DFT results

Within transition-state theory on optB88-vdW//r²SCAN+rVV10, tetrakis(dimethylamido)hafnium adsorbed on a full inhibitor layer of trimethoxy(propyl)silane (bound by Si(nPr)(OMe)3 + H* → SiC5H13O2* + CH4O; 2.8 per nm²), less one molecule per cell, on amorphous SiO2 with 4.1×10¹⁴ OH/cm² (1.45 nm² cell, gas at 10 Pa) (remark: not checked against measurements; one patch of a glass that a learned potential made; the slab has a lower form; with estimated vibrations) is found to have a log10 θ_mol,eq (fractional, non-reactive) at 250 °C of -4.1.